formula & symmetry & functional & bulk modulus [GPa] \\
\hline
BaNiSi & P213 & r2SCAN & 67 \\